DFT results

When a substitutional Bi impurity at the Te site (site 3 of 3) in Ge4 Sn1 Te5 [Cm] (with 20% bismuth) is calculated with vdW-DF, the computed E_gap (HOMO-LUMO) is 0.000 eV.
We ran vdW-DF on Hf1 O8 Si2 Sn1 [P1] (remark: doubtful) and found that its hole effective mass mh* harmonically averaged over directions is 6.438 m_0.
When a neutral O-site vacancy (next to 1 Cd and 3 In) in cadmium zinc indium oxide CdZnIn4O8 [F-43m] (cell size N_atoms = 28) is calculated with DFT (PBEsol), the average outward displacement of the defect's nearest neighbors is -0.122 angstrom and the largest host-atom relaxation distance is 0.412 angstrom.
When a neutral Pt-site vacancy (next to 6 Ga and 7 Pt) in Pt5Ga3 intermetallic [Cmmm] (cell size N_atoms = 32) is calculated with DFT (r2SCAN), the average outward displacement of the defect's nearest neighbors is -0.074 angstrom and the largest host-atom relaxation distance is 0.176 angstrom.
When the (10-10) surface plane of palladium cobalt silicide PdCo2Si6 [P-3m1] (t_film = 6.5 Å) is calculated with DFT (PBEsol), the work function φ is 4.98 eV.
We ran DFT (PBE) on the hafnium vanadium oxide Hf3VO8 [Cm] and found that its density ρ is 7.058 g/cc, its mean nearest-neighbor separation is 1.940 angstrom, its unit-cell edge length a is 12.98 angstrom, its cell length b is 3.939 angstrom, its c is 6.867 angstrom and its conventional unit-cell parameter β is 106.9 degrees.
Experiment gives the (110) surface of Pd (Fm-3m) a work function of 5.07 eV (single crystal, (110) face, recommended from several methods). We ran DFT (PBE) on palladium (110) [Fm-3m] (t_film = 12.5 Å) and found that its work function φ is 4.83 eV.
We ran DFT (PBEsol) on the osmium cadmium silicide Os4Cd3Si3 [C2/m] and found that its computed Eg is 0.00 eV.